GaPt4La2Si3 (P-4m2) by r2SCAN -> principal EFG component Vzz at the La site 5.76 ×10²¹ V/m², EFG asymmetry (La) 0.25, La NQCC (absolute value) 28.7 MHz, highest La NQR frequency 6.11 MHz, principal EFG component Vzz at the Ga site -4.67 ×10²¹ V/m², EFG asymmetry (Ga) 0.00
C10H9BrN2O3 (P-1) by r2SCAN+rVV10 -> electron DOS effective mass 9.3 m0, Nc at room temperature 7.1e+20 cm^-3, energy offset of the second conduction band from the first 0.01 eV, hole effective mass mp* 3.3 m0, valence band DOS mass 5.9 m0, valence band effective density of states Nv at room temperature 3.6e+20 cm^-3
MnTaP (P-62m) by r2SCAN -> Fermi-level DOS projected onto Ta 5d orbitals (per eV per Ta atom) 0.51, Fermi-level DOS projected onto Mn 3d orbitals (per eV per Mn atom) 0.58, Fermi-level DOS projected onto P 3p orbitals (per eV per P atom) 0.068
ZnPdIrHf (I-4m2) by r2SCAN -> reflectivity for light of wavelength 450 nm 50 %, reflectivity for light of wavelength 550 nm 48 %, reflectivity for light of wavelength 633 nm 54 %, reflectivity for light of wavelength 650 nm 56 %
CsRbAuBr (R3m) by r2SCAN+rVV10 -> number of 4p electrons per bromine atom in filled states 5.8, barycentre of the filled part of the Br 4p band referenced to the valence band edge Ev -1.46 eV
AlAu6Ge2 (C2/m) by r2SCAN -> electronic density of states N(EF) with SO coupling 0.33 per eV per atom
C17H16ClN2O2P (P-1) by r2SCAN+rVV10 -> calculated band-gap energy 2.85 eV
K2BeSnS4 (I-4) by r2SCAN+rVV10 -> electron effective mass in the ab plane 0.64 m0, electron effective mass along c 0.61 m0